DFT results

hybrid DFT (HSE06) predicts that Ca<sub>2</sub>Cd<sub>2</sub>P<sub>2</sub>Te [#166] has a computed band gap of 1.78 eV. optB86b-vdW gives Bi2Sn2Te5 [P-3m1] a volume of 33.5 A^3/atom. r2SCAN+rVV10 predicts that Pb<sub>3</sub>V<sub>2</sub>O<sub>8</sub> [#14] has a pressure coefficient of the mean refractive index of 19.49 10⁻³ per GPa, a highest photoelastic stress coefficient of 26.4 per TPa, a max. AOFM for longitudinal acoustic waves of 45.67 10⁻¹⁵ s³/kg and a max. Brillouin FOM (n⁷p²/ρv) of 762.1 10⁻⁹ m² s/kg. r2SCAN+rVV10 gives K<sub>3</sub>BaBiTe [#187] a total magnetic moment per atom of 0.00 Bohr magnetons per atom. r2SCAN, of the electrons alone predicts that alpha-TeO<sub>2</sub> [#92] has a birefringence of 0.150 and a refr. index of 2.276. Experimentally, it has a size of the birefringence of 0.16 (paratellurite, single crystal, at 589 nm) and a refractive index of 2.35. the Bethe-Salpeter equation (on r2SCAN's bands) gives RbNaB<sub>2</sub>Cl<sub>8</sub> [#166] a total oscillator strength f<sub>tot</sub> of the first bright exciton of 0.53 per nm³, a ΔE<sub>ST</sub> of 486.5 meV, a f<sub>osc</sub> (first bright exciton, optimal polarization) of 0.8 per nm³, a BSE binding energy of the lowest singlet exciton of 1.651 eV and a splitting between the lowest singlet and the lowest bright exciton of 463 meV. r2SCAN+rVV10 predicts that Ca<sub>2</sub>SnAsBr<sub>5</sub> [#156] has a volume of 32.1 A^3/atom. time-dependent LDA gives Li<sub>2</sub>MgS<sub>2</sub> [#164] a main EELS peak energy (TDDFT) of 17.4 eV. hybrid DFT (HSE06) predicts that TlBaI<sub>3</sub> [#129] has a computed band gap of 3.28 eV. DFT (r2SCAN) predicts that Li<sub>2</sub>PbSiO<sub>4</sub> [#121] has a static k value of 34.9. DFT (r2SCAN) gives Hf<sub>3</sub>IrAu<sub>2</sub>Al<sub>3</sub> [#174] a volume of 17.8 A^3/atom. DFT (r2SCAN) gives RbReO<sub>4</sub> [#14] a theoretical density of 4.70 g/cm^3 and a cohesive energy of 5.31 eV per atom. In experiments on RbReO4 (H0_4, I41/a), the density is 4.99 g/cm³. DFT (r2SCAN) predicts that D022 TiAl3 [I4/mmm] has a net transport spin polarization along the majority-spin direction of 0.0 %, a smallest principal plasma frequency of 4.14 eV, a plasma frequency maximized over polarization directions of 4.54 eV, a ρλ of 14.4 10⁻¹⁶ Ω m², a resistivity × electron MFP, best axis of 14.1 10⁻¹⁶ Ω m² and a ρ<sub>0λ</sub> along the worst transport axis of 14.9 10⁻¹⁶ Ω m². r2SCAN+D4 gives H<sub>3</sub>BO<sub>3</sub> [#2] a total magnetic moment per atom of 0.00 Bohr magnetons per atom. G0W0 from r2SCAN (with r2SCAN's spin-orbit coupling added) predicts that Pb6B10O21 [P-1] has a computed lowest direct energy gap at the G0W0 level including spin–orbit interaction of 5.54 eV and a computed energy of the minimum direct gap above E<sub>g</sub> in G₀W₀ with SO coupling of 0.43 eV. r2SCAN+rVV10 gives SrAg2GeS4 [I222] a conduction-band density of states effective mass of 0.28 m_0, an electron effective mass in the lightest direction of 0.19 m_0, a heaviest principal electron mass of 0.44 m_0, a splitting between the lowest and next conduction bands at the conduction band minimum of 1.56 eV, a DOS effective mass m<sub>d</sub>* for holes of 0.48 m_0 and a hole effective mass in the lightest direction of 0.33 m_0.